| crystal | space group | case | theory | result |
|---|---|---|---|---|
| Ta2Ti2CN3 | Pm, monoclinic | lattice fixed to that of Ta2W2CN3 | LAK | density of states within about 0.2 eV of the Fermi energy 0.236 states/eV per atom; near-E_F spin polarization -11.44 %; maximum local spin moment 0.754 μ_B |
| TiGaAl2 | I4/mmm, tetragonal | - | LDA | density of states within about 0.2 eV of the Fermi energy 0.386 states/eV per atom; average Fermi velocity 5.231 10⁵ m/s |
| Y2In3Al3 | Pmmm | - | MS-PBEl | density of states within about 0.2 eV of the Fermi energy 0.433 states/eV per atom |
| Hf2ZrAg | P4/mmm, tetragonal | lattice fixed to that of Hf2NbAg | WC | density of states within about 0.2 eV of the Fermi energy 1.159 states/eV per atom; average Fermi velocity 3.506 10⁵ m/s |
| AgCu2I4 | P-42m, tetragonal | - | r2SCAN+SOC | density of states within about 0.2 eV of the Fermi energy 0.669 states/eV per atom |
| ZrRhCo4 | F-43m | - | HSE06 | density of states within about 0.2 eV of the Fermi energy 0.549 states/eV per atom; near-E_F spin polarization -35.95 %; maximum local spin moment 2.009 μ_B |
| Ca2N2F | C2/c, monoclinic | -2% biaxial strain parallel to (001) | r²SCAN | density of states within about 0.2 eV of the Fermi energy 0.270 states/eV per atom; strain energy 4.784 meV/atom; average in-plane stress (σ_xx + σ_yy)/2 (tensile > 0) -2.623 GPa |
| Pd5Sn | C2 | - | WC | density of states within about 0.2 eV of the Fermi energy 0.657 states/eV per atom |